With PBE+D3(BJ), we obtain for the (11-20) surface of CuPt-ordered GaAlAs2 (space group R3m) (10.0 Å film) a calculated minimum direct band gap of 1.158 eV. With PET-OMat-S (machine-learned potential), we obtain for SnGeSi4 (space group P3m1) a C44 of 40.56 GPa, a Poisson's ratio (Hill) of 0.229, a hardness (Vickers, empirical estimate) of 6.857 GPa, a longitudinal sound speed in the polycrystalline material of 5.979 km/s, a speed of sound (shear waves, polycrystal) of 3.545 km/s and a Debye temperature from elastic constants of 409.5 K. Calculations on a (11-20) slab of Na3Li3Bi2 (space group P-6m2) (7.8 Å film) with PBE yield a surface energy per unit area of 0.34 J m-2. With PBEsol, we obtain for ε-Ti2N (space group P42/mnm) a lattice parameter a of 4.909 Å, a c-axis lattice parameter of 3.008 Å, a D_calc of 5.028 g/cm^3, a nearest-neighbor distance averaged over all atoms of 2.061 Å and a minimum interatomic distance of 2.061 Å. As measured, it has a = 4.945, c = 3.034 Å (rutile) and a density of 4.913 g/cm³ (X-ray density). With r2SCAN, we obtain for SiGe7 (space group P-43m) a B0 of 75 GPa. Calculations on a (110) slab of LaBi2 (space group Cmce) (6.9 Å film) with r2SCAN (remark: doubtful) yield a D(E) averaged from about 0.2 eV below to about 0.2 eV above EF of 0.381 states/eV per atom. Calculations on the In_Ge defect in GeSiC2 (space group P-4m2) (1 in 8) with LDA yield a substitution energy E_sub of 2.97 eV. With PBE, we obtain for the V_Se (q = 0) defect (3-fold site) in Nb2Se3 (space group P-1) (30-atom cell) an average outward movement of the atoms coordinating the defect site of 0.028 Å and a displacement d_max of the most displaced host atom of 0.084 Å. Calculations on a (11-20) slab of CdHgTe2 (space group P3m1) (11.7 Å film) with HSE06 yield a calculated minimum direct band gap of 1.508 eV. Calculations on the (010) surface of CoNiGeSi (space group Pmc21) (17.5 Å film) with r2SCAN yield a nearest-neighbor distance averaged over all atoms of 2.271 Å, a separation of the film's two opposite outermost atomic planes of 16.18 Å and a minimum interatomic distance of 2.213 Å. With LDA, we obtain for MoReS4 (space group Cm) a heat of formation of -0.87 eV per atom. Calculations on Li2Zn2AsP (space group P-4m2) with PBEsol yield an average volume per atom of 16.2 A^3/atom.